First-principles data

Formula & Space group & Functional & Remark & Result \\
\hline
KY$_{2}$CuS$_{4}$ & Cmcm & r²SCAN + spin-orbit coupling & The undoped crystal's own electrons and holes change the coefficient by 10 μV/K or more up to 10¹⁸ per cm³ at 900 K, and the second set's often at heavier doping and lower temperature too. Those values hang on the gap, and on giving electrons and holes the same relaxation time. r2SCAN usually makes a gap too narrow. HSE06 gives these bands a gap of 1.94 eV & σ/τ at zero doping and T = 600 K 6.9e-05 ×10¹⁸ per Ω m s; σ/τ at zero doping and T = 900 K 0.0061 ×10¹⁸ per Ω m s \\
MgCdGe$_{2}$As$_{4}$ & I-4 & HSE06 + spin-orbit coupling & - & σ/τ at zero doping and T = 600 K 5.6e-05 ×10¹⁸ per Ω m s; σ/τ at zero doping and T = 900 K 0.0040 ×10¹⁸ per Ω m s \\
Ba2Ni3O8 & C2/m & r²SCAN+U + spin-orbit coupling & The undoped crystal's own electrons and holes change the coefficient by 10 μV/K or more up to 10¹⁸ per cm³ at 600 K and up to 10¹⁹ at 900 K, and the second set's often at heavier doping and lower temperature too. Those values hang on the gap, and on giving electrons and holes the same relaxation time. HSE06 gives these bands a gap of 2.23 eV & intrinsic σ/τ along the most conductive axis at 600 K 0.0021 ×10¹⁸ per Ω m s; intrinsic σ/τ along the most conductive axis at 900 K 0.067 ×10¹⁸ per Ω m s; intrinsic conductivity per relaxation time σ/τ at 600 K along the second most conductive axis 0.0014 ×10¹⁸ per Ω m s; intrinsic conductivity per relaxation time σ/τ at 900 K along the second most conductive axis 0.045 ×10¹⁸ per Ω m s; σ$_{3}$/τ (undoped, 600 K) 0.00027 ×10¹⁸ per Ω m s; σ$_{3}$/τ (undoped, 900 K) 0.0096 ×10¹⁸ per Ω m s \\
SiTe (silicon monotelluride) & Cmc2$_{1}$ & r²SCAN + spin-orbit coupling & The undoped crystal's own electrons and holes change the coefficient by 10 μV/K or more up to 10¹⁸ per cm³ at 600 K and up to 10¹⁹ at 900 K, and the second set's often at heavier doping and lower temperature too. Those values, of which some even have their sign reversed, hang on the gap, and on giving electrons and holes the same relaxation time. r2SCAN usually makes a gap too narrow. HSE06 gives these bands a gap of 0.91 eV & σ/τ at zero doping and T = 300 K 2.7e-05 ×10¹⁸ per Ω m s; σ/τ at zero doping and T = 600 K 0.030 ×10¹⁸ per Ω m s; σ/τ at zero doping and T = 900 K 0.39 ×10¹⁸ per Ω m s \\